DFT results

r²SCAN gives N on O's site near the interface of amorphous HfO2 on amorphous SiO2 (1.3 Å into the amorphous HfO2 from interface 1, at a site bonded to 3 Hf) (remark: one site in one model; includes a wider rearrangement of the stack; not converged with the cell's size; an unsure charge correction; the same calculation in HSE06 missed its lab check) an effective electron correlation energy, U_eff, of the defect in charge state +2 of 1.17 eV.

HSE predicts that an O vacancy near the interface of HfO2 on GaN(0001) (0.8 Å into the amorphous HfO2 from interface 1, the Ga face, (0001), of GaN against HfO2, at a site bonded to 1 Ga + 2 Hf) (remark: one site in one model; includes a wider rearrangement of the stack; not converged with the cell's size; this method missed its lab check) has an effective electron correlation energy, U_eff, of the defect in charge state 0 of 2.38 eV and an effective electron correlation energy, U_eff, of the defect in charge state -1 of -0.15 eV.

HSE predicts that Ga_i near the a-HfO2/a-In3GaZn2O8 interface (0.0 Å into the amorphous In3GaZn2O8 from interface 2, bonded to 4 O at charge +3, bonded to 1 Ga + 3 O at charge +1) (remark: one site in one model; includes a wider rearrangement of the stack; not converged with the cell's size; this method missed its lab check) has an effective electron correlation energy, U_eff, of the defect in charge state +2 of -1.91 eV.

TASK predicts that O interstitial in the interfacial region of Al2O3 on Ga-terminated (001) GaAs (8.1 Å into the GaAs from interface 2, the lower cation-terminated (001) face of GaAs against Al2O3, bonded to 1 As + 1 Ga at charge 0, bonded to 4 Ga at charge -2) (remark: one site in one model; the same calculation in HSE06 missed its lab check) has an effective electron correlation energy, U_eff, of the defect in charge state -1 of -2.02 eV.